DFT results

formula & symmetry & case & method & effective mass of electrons [m_0] \\
\hline
MgCu2SiSe4 & Pmn21 & +1% uniaxial strain along [010], other dimensions held & r2SCAN & 0.17 \\